Simulation summary

Compound	Symmetry	Case	Method	Remark	Result
VCo3Ni4	I4/mmm	-	BEEF-vdW	-	calculated energy gap 0.00 eV
monoclinic NbTa4Hf3C8	#8	-	HISS	-	average DOS within approximately ±0.4 eV of the Fermi level 0.219 states/eV per atom
monoclinic Ni3Pt5Ge7Si	#6	aluminum replacing germanium (AlGe) (site 7 of 7), 1 in 21	rev-vdW-DF2	doubtful: it includes the strain energy of another functional's geometry	ΔE_sub -0.76 eV
SbRh3	Pm-3m	-	r2SCAN	-	cell parameter a 3.929 Å; D_calc 11.79 g/cm3; avg. NN distance rNN 2.778 Å; mean interatomic distance between antimony and its 12 nearest neighbouring atoms 2.778 Å
tetragonal SnGe2Si13	#111	phosphorus replacing germanium (PGe) (site 1 of 2), 1 in 4	r2SCAN	-	cell parameter a 5.530 Å; unit-cell edge length c 10.98 Å; average distance from the impurity site to the 4 nearest atoms 2.340 Å; change in cell volume per atom -1.172 %
trigonal WNbSi3C5	#156	neutral silicon vacancy defect (VSi) (site 3 of 3), 40-atom cell, from the pure elements	r²SCAN+SOC	doubtful: it includes the strain energy of another functional's geometry	formation energy 5.89 eV
cubic V2ZrO7	#205	lanthanum replacing zirconium (La_Zr), 1 in 4	r2SCAN	-	ΔE_sub 2.88 eV
ZrNbSn2Te7Se	Pm	-	r²SCAN+D3(BJ)	-	E_form -0.49 eV/atom
tetragonal VLaO4	#141	gadolinium replacing vanadium (Gd_V), 1 in 6	PBEsol	-	net spin magnetisation per cell 5 μB; maximum site-projected spin moment 6.368 μB
RhTa8	-	(110)-oriented film, about 14 Å thick	PBEsol	-	average DOS within approximately ±0.2 eV of the Fermi level 0.919 states/eV per atom
tetragonal Cs2TeCl4Br2	#139	(100) surface plane, 7.5 Å film	HSE06	-	CBM depth below vacuum 3.38 eV
orthorhombic MgSr2Sb2	#36	-	PBEsol	-	B0 33 GPa